{"compound": "reaction Mo(PhEt)2* → Mo(cyclo[C(CHCH3)CHCHCHCHCH])(PhEt)* + H* on Mo(110) precovered with 4.6 H per nm²", "system": "1.75 nm² cell, PhEt: ethylbenzene", "method": "RPBE//rev-vdW-DF2", "remark": "the reactant is unbound in this method, so this means little", "Ea from the adsorbed reactant [eV]": 0.49}
{"compound": "Rh(hfac)(CO)₂* → Rh(CF₃C(O)CC(CF₃)O)(CO)₂* + H* on Rh(111) at 11.4 Al per nm² precoverage", "system": "1.57 nm² cell, hfac: hexafluoroacetylacetonate", "method": "rev-vdW-DF2", "remark": "this method missed its lab check on clean surfaces' barriers; the surface itself rearranges; it may split as it lands; the layer has a lower arrangement that the search missed; the layer rearranges into a higher form than its reference, and a lower one may exist; the search may have missed a lower arrangement of the layer", "Ea from the adsorbed reactant [eV]": 2.22}
{"compound": "HCHO* → HCO* + H* on acac-precovered Ir(111) (3.1 acac/nm²)", "system": "1.61 nm² cell, acac: acetylacetonate", "method": "r²SCAN+rVV10//rev-vdW-DF2", "remark": "the same calculation in rev-vdW-DF2 missed its lab check on clean surfaces' barriers; the layer rearranges into a higher form than its reference, and a lower one may exist; the layer has a lower arrangement that the search missed; the search may have missed a lower arrangement of the layer; the saddle is mainly another motion than the bond's breaking", "Ea from the adsorbed reactant [eV]": 0.08}
{"compound": "reaction Ru(C2H5)Cp(CO)2* → Ru(C2H5)(CO)2* + (Cp)* on Ru(0001) precovered with 7.5 NH per nm²", "system": "A = 1.59 nm²", "method": "RPBE//rev-vdW-DF2", "remark": "the layer has a lower arrangement that the search missed; the reactant is unbound in this method, so this means little", "Ea from the adsorbed reactant [eV]": 1.31}